Cu<sub>2</sub>MgIn<sub>2</sub>S<sub>5</sub> (Cm, no. 8); r²SCAN+rVV10; density 4.23 g/cm3; ΔE vs. competing phases 30 meV/atom; cohesive energy 3.89 eV atom⁻¹
Mn<sub>3</sub>Co<sub>3</sub>Ga<sub>2</sub> (P-4m2, no. 115); DFT-r2SCAN; density 8.24 g/cm3; ΔE vs. competing phases 8 meV/atom; cohesive energy 3.94 eV atom⁻¹; electronic DOS g(E<sub>F</sub>) 0.29 per eV per atom
La<sub>3</sub>BiS<sub>6</sub> (R-3, no. 148); r²SCAN+rVV10; density 4.62 g/cm3; ΔE vs. competing phases 77 meV/atom; cohesive energy 5.30 eV atom⁻¹
MoPd<sub>2</sub> (Immm, no. 71); r²SCAN+rVV10; density 11.67 g/cm3; ΔE vs. competing phases -17 meV/atom; cohesive energy 5.05 eV atom⁻¹; electronic DOS g(E<sub>F</sub>) 0.66 per eV per atom
HfSiAs (P4/nmm, no. 129); r²SCAN+rVV10; density 8.89 g/cm3; ΔE vs. competing phases 5 meV/atom; cohesive energy 5.63 eV atom⁻¹; electronic DOS g(E<sub>F</sub>) 0.30 per eV per atom
Ga<sub>7</sub>AlAs<sub>8</sub> (F-43m, no. 216); DFT-r2SCAN; density 5.08 g/cm3; ΔE vs. competing phases 1 meV/atom; cohesive energy 3.38 eV atom⁻¹
La3Ir2Zn3 (Cmcm); DFT-r2SCAN; density 9.12 g/cm3; ΔE vs. competing phases 25 meV/atom; cohesive energy 4.39 eV atom⁻¹; electronic DOS g(E<sub>F</sub>) 0.70 per eV per atom
tolovkite (IrSbS); r²SCAN+D4; density 10.37 g/cm3; ΔE vs. competing phases -119 meV/atom; vs lab value: density = 10.5 g/cm³ (tolovkite, calculated from X-ray cell)
Sr<sub>2</sub>ErBiO<sub>6</sub> (P2<sub>1</sub>/c, no. 14); DFT-r2SCAN; density 7.34 g/cm3; ΔE vs. competing phases -52 meV/atom
Bi2HgO4 (C2/m); DFT-r2SCAN; density 9.51 g/cm3; ΔE vs. competing phases 10 meV/atom; cohesive energy 3.36 eV atom⁻¹
Sc<sub>3</sub>SeS<sub>2</sub> (Immm, no. 71); DFT-r2SCAN; density 4.14 g/cm3; ΔE vs. competing phases 53 meV/atom; electronic DOS g(E<sub>F</sub>) 0.52 per eV per atom
Ba<sub>3</sub>Ag<sub>2</sub>Au<sub>3</sub> (Cmcm, no. 63); r²SCAN+rVV10; density 8.87 g/cm3; ΔE vs. competing phases 12 meV/atom; cohesive energy 3.64 eV atom⁻¹; electronic DOS g(E<sub>F</sub>) 0.36 per eV per atom
Bi2(SO4)3 (C2/c); DFT-r2SCAN; density 4.83 g/cm3; ΔE vs. competing phases -38 meV/atom; cohesive energy 4.26 eV atom⁻¹; vs lab value: Bi2(SO4)3 (phase not stated): density = 5.08 g/cm³
Mg<sub>4</sub>CdSe<sub>5</sub> (P3m1, no. 156); DFT-r2SCAN; density 3.76 g/cm3; ΔE vs. competing phases 2 meV/atom; cohesive energy 3.39 eV atom⁻¹
MoSn2 (P6222); DFT-r2SCAN; density 8.86 g/cm3; ΔE vs. competing phases 61 meV/atom; cohesive energy 3.99 eV atom⁻¹; electronic DOS g(E<sub>F</sub>) 0.40 per eV per atom
Mg<sub>2</sub>Cd<sub>5</sub>In<sub>5</sub> (C2/m, no. 12); DFT-r2SCAN; density 7.11 g/cm3; ΔE vs. competing phases 32 meV/atom; cohesive energy 1.75 eV atom⁻¹; electronic DOS g(E<sub>F</sub>) 0.37 per eV per atom